ωB97X-D3(BJ) predicts that gaseous Pd(PF3)2⁻ (doublet, anion of: bis(trifluorophosphine)palladium) has a distance from central Pd to ligand P of 2.166 Å and a P-Pd-P bond angle of 151 degrees.